Simulation summary

SmBi2O4Br (space group No. 123), neutral antisite Br on the Bi sublattice, pure-element reservoirs, 32-atom supercell by PET-OMat-S (machine-learned potential) → formation enthalpy 4.32 eV
Ni6In2SnSb (space group P-6m2), (11-20) surface, 6.2 Å film by LDA → density of electronic states g(E) within roughly 0.2 eV on either side of the Fermi level 0.726 states/eV per atom